* alpha-B (R-3m), +1.5% uniaxial strain along [11-20]: DFT (r2SCAN) mean transverse strain -0.233 %
* L12 Fe3Pt (Pm-3m), +1.2% biaxial strain in the (110) plane: hybrid DFT (HSE06) lowest optical phonon at the zone centre (negative if imaginary) 86.00 cm⁻¹